Simulation summary

Q: What does r²SCAN give for Cr2PdSe4 [Fd-3m, No. 227]?
A: The Pd 4d PDOS per atom integrated over occupied states is 9.0, the palladium 4d band centre (filled states only, Fermi level at zero) is -2.41 eV, the Cr 3d PDOS per atom integrated over occupied states is 4.8, the chromium 3d band centre (filled states only, Fermi level at zero) is -2.09 eV, the Se 4p PDOS per atom integrated over occupied states is 4.5 and the selenium 4p band centre (filled states only, Fermi level at zero) is -3.20 eV.

Task: estimate the r²SCAN result for Y2PdZn3 [Pmm2].
Answer: Y 4d PDOS per atom integrated over occupied states 2.4, yttrium 4d band centre (filled states only, Fermi level at zero) -2.07 eV, Pd 4d PDOS per atom integrated over occupied states 9.4, palladium 4d band centre (filled states only, Fermi level at zero) -3.29 eV, Zn 3d PDOS per atom integrated over occupied states 9.9 and zinc 3d band centre (filled states only, Fermi level at zero) -7.30 eV

Q: What does r²SCAN give for Sc2MgHg [Fm-3m]?
A: The Sc 3d PDOS per atom integrated over occupied states is 2.1, the scandium 3d band centre (filled states only, Fermi level at zero) is -1.30 eV, the Hg 5d PDOS per atom integrated over occupied states is 9.8 and the mercury 5d band centre (filled states only, Fermi level at zero) is -7.59 eV.

Task: estimate the r²SCAN+rVV10 result for F3Sb [C2/m, No. 12].
Answer: Sb 5s PDOS per atom integrated over occupied states 1.7, occupied Sb 5s band centre relative to the VBM -4.94 eV, Sb 5p PDOS per atom integrated over occupied states 1.1, occupied Sb 5p band centre relative to the VBM -3.62 eV, F 2p PDOS per atom integrated over occupied states 5.6 and occupied F 2p band centre relative to the VBM -3.29 eV

Task: estimate the r²SCAN result for HfSi2Zr [Pmn21, No. 31].
Answer: Hf 5d PDOS per atom integrated over occupied states 3.3, hafnium 5d band centre (filled states only, Fermi level at zero) -2.68 eV, Zr 4d PDOS per atom integrated over occupied states 3.3, zirconium 4d band centre (filled states only, Fermi level at zero) -2.45 eV, Si 3p PDOS per atom integrated over occupied states 2.9 and silicon 3p band centre (filled states only, Fermi level at zero) -3.95 eV

Q: What does r²SCAN give for Fe4Ge6Sc [Fmm2, No. 42]?
A: The Ge 4p PDOS per atom integrated over occupied states is 2.8 and the germanium 4p band centre (filled states only, Fermi level at zero) is -3.69 eV.

Task: estimate the r²SCAN result for CaPd6Cu6 [Immm].
Answer: Pd 4d PDOS per atom integrated over occupied states 9.5, palladium 4d band centre (filled states only, Fermi level at zero) -2.56 eV, Cu 3d PDOS per atom integrated over occupied states 9.8 and copper 3d band centre (filled states only, Fermi level at zero) -2.58 eV

Q: What does r²SCAN give for Cl2Li5N [R-3m, No. 166]?
A: The N 2p PDOS per atom integrated over occupied states is 5.0, the occupied N 2p band centre relative to the VBM is -1.05 eV, the Cl 3p PDOS per atom integrated over occupied states is 5.7 and the occupied Cl 3p band centre relative to the VBM is -5.50 eV.

Q: What does r²SCAN give for Ag2CoSe8Sn3 [R-3m, No. 166]?
A: The Sn 5p PDOS per atom integrated over occupied states is 2.0, the Se 4p PDOS per atom integrated over occupied states is 4.5 and the selenium 4p band centre (filled states only, Fermi level at zero) is -3.29 eV.

Task: estimate the r²SCAN result for Fe3Ga4Hf2 [Fmmm, No. 69].
Answer: Hf 5d PDOS per atom integrated over occupied states 3.1, hafnium 5d band centre (filled states only, Fermi level at zero) -2.42 eV, Fe 3d PDOS per atom integrated over occupied states 6.8, iron 3d band centre (filled states only, Fermi level at zero) -2.55 eV, Ga 4s PDOS per atom integrated over occupied states 1.1 and gallium 4s band centre (filled states only, Fermi level at zero) -6.83 eV

Q: What does r²SCAN+rVV10 give for Br4ITl3 [Pmmn, No. 59]?
A: The Tl 6s PDOS per atom integrated over occupied states is 2.0, the occupied Tl 6s band centre relative to the VBM is -3.88 eV, the Tl 6p PDOS per atom integrated over occupied states is 0.8, the I 5p PDOS per atom integrated over occupied states is 4.8, the occupied I 5p band centre relative to the VBM is -2.36 eV and the Br 4p PDOS per atom integrated over occupied states is 5.3.

Task: estimate the r²SCAN result for RbGa(SeO4)2 [C2/m].
Answer: Rb 4p PDOS per atom integrated over occupied states 6.0, occupied Rb 4p band centre relative to the VBM -7.68 eV, Ga 4s PDOS per atom integrated over occupied states 0.5, occupied Ga 4s band centre relative to the VBM -7.24 eV, Ga 4p PDOS per atom integrated over occupied states 0.8 and occupied Ga 4p band centre relative to the VBM -5.30 eV

Q: What does r²SCAN give for Pd3Zr2 [Cmcm, No. 63]?
A: The Zr 4d PDOS per atom integrated over occupied states is 2.9, the zirconium 4d band centre (filled states only, Fermi level at zero) is -2.62 eV, the Pd 4d PDOS per atom integrated over occupied states is 9.2 and the palladium 4d band centre (filled states only, Fermi level at zero) is -3.61 eV.

Task: estimate the r²SCAN result for AcCa2O6Sb [Pc, No. 7].
Answer: Sb 5p PDOS per atom integrated over occupied states 1.0, occupied Sb 5p band centre relative to the VBM -3.79 eV, O 2p PDOS per atom integrated over occupied states 5.1 and occupied O 2p band centre relative to the VBM -1.52 eV

Q: What does r²SCAN give for NiScSn [Pnma, No. 62]?
A: The Sc 3d PDOS per atom integrated over occupied states is 1.9, the scandium 3d band centre (filled states only, Fermi level at zero) is -1.97 eV, the Ni 3d PDOS per atom integrated over occupied states is 8.9, the nickel 3d band centre (filled states only, Fermi level at zero) is -1.89 eV, the Sn 5s PDOS per atom integrated over occupied states is 1.4 and the tin 5s band centre (filled states only, Fermi level at zero) is -8.08 eV.

Task: estimate the r²SCAN result for Ga4Sr3Zn2 [C2/m, No. 12].
Answer: Zn 3d PDOS per atom integrated over occupied states 10, zinc 3d band centre (filled states only, Fermi level at zero) -7.29 eV, Ga 4s PDOS per atom integrated over occupied states 1.4, gallium 4s band centre (filled states only, Fermi level at zero) -6.17 eV, Ga 4p PDOS per atom integrated over occupied states 3.0 and gallium 4p band centre (filled states only, Fermi level at zero) -1.81 eV